Simulation summary

SrMg₃P₄O₁₄ (P2₁/c), evaluated at temperature T = 300 K / r²SCAN / upper cut-off frequency enclosing 50% of the integrated spectral thermal conductivity κ(ω) 67 cm-1 / upper cut-off frequency enclosing 90% of the integrated spectral thermal conductivity κ(ω) 201 cm-1
AgGaCr4Se8 (F-43m), at 300 K / r²SCAN / upper cut-off frequency enclosing 50% of the integrated spectral thermal conductivity κ(ω) 33 cm-1 / upper cut-off frequency enclosing 90% of the integrated spectral thermal conductivity κ(ω) 107 cm-1
orthorhombic perovskite TcSrO₃ (Pnma), evaluated at temperature T = 600 K / r²SCAN / upper cut-off frequency enclosing 50% of the integrated spectral thermal conductivity κ(ω) 88 cm-1 / upper cut-off frequency enclosing 90% of the integrated spectral thermal conductivity κ(ω) 581 cm-1
MoWSe₂S₂ (P3m1), evaluated at temperature T = 300 K / r²SCAN+rVV10 / upper cut-off frequency enclosing 50% of the integrated spectral thermal conductivity κ(ω) 88 cm-1 / upper cut-off frequency enclosing 90% of the integrated spectral thermal conductivity κ(ω) 138 cm-1
VSe₃ (P2₁/m), evaluated at temperature T = 300 K / r²SCAN+rVV10 / upper cut-off frequency enclosing 50% of the integrated spectral thermal conductivity κ(ω) 42 cm-1 / upper cut-off frequency enclosing 90% of the integrated spectral thermal conductivity κ(ω) 108 cm-1
WMnCoO₆ (P-31c), evaluated at temperature T = 600 K / r²SCAN+U / upper cut-off frequency enclosing 50% of the integrated spectral thermal conductivity κ(ω) 59 cm-1 / upper cut-off frequency enclosing 90% of the integrated spectral thermal conductivity κ(ω) 247 cm-1
TiBr₂ (P-3m1), evaluated at temperature T = 300 K / r²SCAN+U+rVV10 / upper cut-off frequency enclosing 50% of the integrated spectral thermal conductivity κ(ω) 55 cm-1 / upper cut-off frequency enclosing 90% of the integrated spectral thermal conductivity κ(ω) 92 cm-1
VTiO₃ (R-3), evaluated at temperature T = 600 K / r²SCAN+U / upper cut-off frequency enclosing 50% of the integrated spectral thermal conductivity κ(ω) 91 cm-1 / upper cut-off frequency enclosing 90% of the integrated spectral thermal conductivity κ(ω) 247 cm-1
ScFeBa₂O₅ (P2₁/m), evaluated at temperature T = 300 K / r²SCAN+U / upper cut-off frequency enclosing 50% of the integrated spectral thermal conductivity κ(ω) 53 cm-1 / upper cut-off frequency enclosing 90% of the integrated spectral thermal conductivity κ(ω) 279 cm-1
V4Co5As5 (I-4), at 600 K / r²SCAN / upper cut-off frequency enclosing 50% of the integrated spectral thermal conductivity κ(ω) 78 cm-1 / upper cut-off frequency enclosing 90% of the integrated spectral thermal conductivity κ(ω) 167 cm-1
CaB2S4 (Cccm), at 300 K / r²SCAN / upper cut-off frequency enclosing 50% of the integrated spectral thermal conductivity κ(ω) 105 cm-1 / upper cut-off frequency enclosing 90% of the integrated spectral thermal conductivity κ(ω) 273 cm-1
Co₂SiP₄O₁₄ (C2/c), evaluated at temperature T = 600 K / r²SCAN+U / upper cut-off frequency enclosing 50% of the integrated spectral thermal conductivity κ(ω) 61 cm-1 / upper cut-off frequency enclosing 90% of the integrated spectral thermal conductivity κ(ω) 515 cm-1
double perovskite NbAlCa₂O₆, evaluated at temperature T = 300 K / r²SCAN / upper cut-off frequency enclosing 50% of the integrated spectral thermal conductivity κ(ω) 90 cm-1 / upper cut-off frequency enclosing 90% of the integrated spectral thermal conductivity κ(ω) 308 cm-1
Mo₂Se₃S (P-6m2), evaluated at temperature T = 300 K / r²SCAN+rVV10 / upper cut-off frequency enclosing 50% of the integrated spectral thermal conductivity κ(ω) 73 cm-1 / upper cut-off frequency enclosing 90% of the integrated spectral thermal conductivity κ(ω) 136 cm-1
Ta₃B₂ (P4/mbm), evaluated at temperature T = 300 K / r²SCAN / upper cut-off frequency enclosing 50% of the integrated spectral thermal conductivity κ(ω) 132 cm-1 / upper cut-off frequency enclosing 90% of the integrated spectral thermal conductivity κ(ω) 181 cm-1
CaFe2O4-type Y₂SrO₄, evaluated at temperature T = 300 K / r²SCAN / upper cut-off frequency enclosing 50% of the integrated spectral thermal conductivity κ(ω) 71 cm-1 / upper cut-off frequency enclosing 90% of the integrated spectral thermal conductivity κ(ω) 193 cm-1
Mn₂Ba₃S₆ (I4/mmm), evaluated at temperature T = 300 K / r²SCAN+rVV10 / upper cut-off frequency enclosing 50% of the integrated spectral thermal conductivity κ(ω) 52 cm-1 / upper cut-off frequency enclosing 90% of the integrated spectral thermal conductivity κ(ω) 201 cm-1
huntite-type LaFe₃B₄O₁₂, evaluated at temperature T = 300 K / r²SCAN+U / upper cut-off frequency enclosing 50% of the integrated spectral thermal conductivity κ(ω) 82 cm-1 / upper cut-off frequency enclosing 90% of the integrated spectral thermal conductivity κ(ω) 214 cm-1
CrB-type NbB (Cmcm), at 300 K / r²SCAN / upper cut-off frequency enclosing 50% of the integrated spectral thermal conductivity κ(ω) 175 cm-1 / upper cut-off frequency enclosing 90% of the integrated spectral thermal conductivity κ(ω) 209 cm-1
Y₂CaTe₄ (P2/m), evaluated at temperature T = 300 K / r²SCAN+rVV10 / upper cut-off frequency enclosing 50% of the integrated spectral thermal conductivity κ(ω) 46 cm-1 / upper cut-off frequency enclosing 90% of the integrated spectral thermal conductivity κ(ω) 114 cm-1
AlZnAgF₆ (P-31c), evaluated at temperature T = 300 K / r²SCAN / upper cut-off frequency enclosing 50% of the integrated spectral thermal conductivity κ(ω) 49 cm-1 / upper cut-off frequency enclosing 90% of the integrated spectral thermal conductivity κ(ω) 214 cm-1
V₅S₆ (P-31c), evaluated at temperature T = 300 K / r²SCAN / upper cut-off frequency enclosing 50% of the integrated spectral thermal conductivity κ(ω) 75 cm-1 / upper cut-off frequency enclosing 90% of the integrated spectral thermal conductivity κ(ω) 152 cm-1
Al₂ZnTeSe₃ (P1), evaluated at temperature T = 300 K / r²SCAN+rVV10 / upper cut-off frequency enclosing 50% of the integrated spectral thermal conductivity κ(ω) 41 cm-1 / upper cut-off frequency enclosing 90% of the integrated spectral thermal conductivity κ(ω) 76 cm-1
BaZnP2O7 (P-1), at 600 K / r²SCAN / upper cut-off frequency enclosing 50% of the integrated spectral thermal conductivity κ(ω) 51 cm-1 / upper cut-off frequency enclosing 90% of the integrated spectral thermal conductivity κ(ω) 611 cm-1
Fe₅SiB₂ (I4/mcm), evaluated at temperature T = 600 K / r²SCAN / upper cut-off frequency enclosing 50% of the integrated spectral thermal conductivity κ(ω) 106 cm-1 / upper cut-off frequency enclosing 90% of the integrated spectral thermal conductivity κ(ω) 222 cm-1
In₄HgAs₄Se (R3m), evaluated at temperature T = 600 K / r²SCAN+rVV10 / upper cut-off frequency enclosing 50% of the integrated spectral thermal conductivity κ(ω) 52 cm-1 / upper cut-off frequency enclosing 90% of the integrated spectral thermal conductivity κ(ω) 106 cm-1
InB₄O₇ (Pmn2₁), evaluated at temperature T = 600 K / r²SCAN / upper cut-off frequency enclosing 50% of the integrated spectral thermal conductivity κ(ω) 272 cm-1 / upper cut-off frequency enclosing 90% of the integrated spectral thermal conductivity κ(ω) 654 cm-1
AlCu₂Ba₂F₁₂ (P-1), evaluated at temperature T = 300 K / r²SCAN / upper cut-off frequency enclosing 50% of the integrated spectral thermal conductivity κ(ω) 44 cm-1 / upper cut-off frequency enclosing 90% of the integrated spectral thermal conductivity κ(ω) 181 cm-1
BeAg₂SiTe₄ (I-4), evaluated at temperature T = 300 K / r²SCAN+rVV10 / upper cut-off frequency enclosing 50% of the integrated spectral thermal conductivity κ(ω) 25 cm-1 / upper cut-off frequency enclosing 90% of the integrated spectral thermal conductivity κ(ω) 78 cm-1
Ba2Ag(BO3)2 (C2/m), at 300 K / r²SCAN / upper cut-off frequency enclosing 50% of the integrated spectral thermal conductivity κ(ω) 50 cm-1 / upper cut-off frequency enclosing 90% of the integrated spectral thermal conductivity κ(ω) 220 cm-1
IrBiAc₂O₈ (P-1), evaluated at temperature T = 300 K / r²SCAN / upper cut-off frequency enclosing 50% of the integrated spectral thermal conductivity κ(ω) 45 cm-1 / upper cut-off frequency enclosing 90% of the integrated spectral thermal conductivity κ(ω) 156 cm-1
LaRbSeS (R3m), evaluated at temperature T = 600 K / r²SCAN+rVV10 / upper cut-off frequency enclosing 50% of the integrated spectral thermal conductivity κ(ω) 51 cm-1 / upper cut-off frequency enclosing 90% of the integrated spectral thermal conductivity κ(ω) 95 cm-1